We ran r2SCAN+rVV10 with HSE06 band edges on Cd on the Te site (Cd_Te) in tetragonal ordered Mg0.25Cd0.75Te (#121) (remark: further charges may be stable) and found that its PL FWHM (300 K, hole capture, initial charge 0) is 0.39 eV. We ran r2SCAN with HSE06 band edges on Zn on the Ba site (Zn_Ba) in tetragonal barium zinc nitride Ba2ZnN2 (#139) and found that its zero-phonon line energy E_ZPL for capture of an electron by the defect with charge +2 is 0.65 eV, its lattice relaxation energy for electron capture by the +2 charge state is 0.46 eV, its avg. phonon energy (e⁻ capture at q = +2) is 70 meV and its classical electron capture barrier ΔEb (initial charge +2) is 0.02 eV.